DFT results

We ran LDA on TeSe2 in C2/m, #12 (-4.5% biaxial strain in the (100) plane, other dimensions held) and found that its strain energy E_s is 34.04 meV atom⁻¹ and its direction-averaged in-plane stress σ_ip (positive for tension) is -4.236 GPa.